r2SCAN-L run on HfZrSnSe6 (R3), sheet, 2 layers finished: theoretical minimum vertical band gap = 0.829 eV
r2SCAN+SOC run on (111)-oriented cubic Hf6Al2N surface (Fm-3m), 20.1 Å film finished: mean density of states in a window of roughly ±0.2 eV centred on EF = 0.883 states/eV per atom
r²SCAN run on (100)-oriented tetragonal MgTl2SiSe4 surface (I-42m), 11.9 Å film finished: electron affinity = 4.91 eV
HSE03 run on (010)-oriented monoclinic ScCoTiSi2 surface (C2/m), 3.9 Å film finished: mean density of states in a window of roughly ±0.2 eV centred on EF = 0.624 states/eV per atom
r2SCAN+D3(BJ)-ATM run on tetragonal Y3Al2 (P4/mbm), neutral aluminum vacancy, 30-atom cell, Y-rich finished: formation energy E_f = 0.89 eV
MACE-MPA-0 (machine-learned potential) run on Pt6Ir4AlCo (Amm2) (remark: not the ground state) finished: mean atomic volume = 14.7 A^3/atom
PBEsol run on hexagonal ordered Ba0.5Sr0.5O (P-6m2) finished: mean atomic volume = 18.2 A^3/atom
HSE06 run on Ca2AuGa (Amm2), (010) surface, 6.1 Å film finished: electron work function = 3.19 eV
PET-OMAD-S (machine-learned potential) run on monoclinic silver antimony sulfide (AgSbS2) (P2/c) finished: bulk elastic modulus = 50 GPa
SevenNet-l3i5 (machine-learned potential) run on trigonal Ca3PdGa3Ge2 (P31m), neutral germanium on the palladium site, 54-atom cell, from the pure elements finished: formation energy E_f = 1.27 eV
r²SCAN run on triclinic Al3Ga3P5As (P1) finished: formation energy from the elements = -0.62 eV per atom
MACE-MPA-0 (machine-learned potential) run on hexagonal VMo2NbSe8 (P-6m2), phosphorus replacing selenium (site 4 of 4), 1 in 24 (remark: doubtful: it includes the strain energy of another functional's geometry) finished: ΔE_sub = 1.34 eV